Computed values

KTaN2 [Pna21] was studied in r2SCAN, where its density equals 5.56 g/cc, its E_hull (compound itself excluded from the hull) equals -244 meV atom⁻¹ and its cohesive energy equals 5.72 eV/atom. Within r2SCAN, Ba2PdBiS [P63/mmc, No. 194] is found to have a density of 6.34 g/cc, an E_hull (compound itself excluded from the hull) of 24 meV atom⁻¹, a cohesive energy of 4.14 eV/atom and a Fermi-level density of states of 0.42 per eV per atom. BaBiPo3 [P21/m, No. 11] (spin polarization neglected) was studied in r2SCAN+rVV10, where its density equals 8.34 g/cc, its cohesive energy equals 3.22 eV/atom and its Fermi-level density of states equals 0.256 per eV per atom. Rh2S3 [Pbcn] was studied in r2SCAN, where its density equals 6.37 g/cc, its E_hull (compound itself excluded from the hull) equals -22 meV atom⁻¹ and its cohesive energy equals 4.57 eV/atom. When it is measured, the density is 6.4 g/cm³ (298 K) and the cohesive energy is 4.61 eV per atom. AgI2 [C2/m, No. 12] was studied in r2SCAN+rVV10, where its density equals 5.52 g/cc and its cohesive energy equals 2.17 eV/atom. Within r2SCAN, CaPtH6 [F-43m] is found to have a density of 4.48 g/cc, an E_hull (compound itself excluded from the hull) of -30 meV atom⁻¹ and a cohesive energy of 3.20 eV/atom. delafossite YCuO2 [R-3m, No. 166] was studied in r2SCAN, where its density equals 5.00 g/cc, its E_hull (compound itself excluded from the hull) equals 21 meV atom⁻¹ and its cohesive energy equals 6.02 eV/atom. Within r2SCAN, Ra7BaPt [I4mm, No. 107] is found to have a density of 5.38 g/cc, an E_hull (compound itself excluded from the hull) of 6 meV atom⁻¹, a cohesive energy of 2.24 eV/atom and a Fermi-level density of states of 0.53 per eV per atom. Within r2SCAN, Sr3PbO4 [R3m, No. 160] is found to have a density of 6.35 g/cc, an E_hull (compound itself excluded from the hull) of 12 meV atom⁻¹ and a cohesive energy of 4.98 eV/atom. Within r2SCAN, Ca7Al5Si5H3 [P-6m2] is found to have a density of 2.22 g/cc, a cohesive energy of 3.59 eV/atom and a Fermi-level density of states of 0.338 per eV per atom. Within r2SCAN+rVV10, CsCuF4 [P4/mmm, No. 123] (spin polarization neglected) is found to have a density of 4.91 g/cc, a cohesive energy of 3.61 eV/atom and a Fermi-level density of states of 0.219 per eV per atom. Within r2SCAN+D4, HgSO4 [Pmn21] is found to have a density of 6.48 g/cc and an E_hull (compound itself excluded from the hull) of -74 meV atom⁻¹. As measured, it has a density of 6.47 g/cm³ (rhombic, 293 K).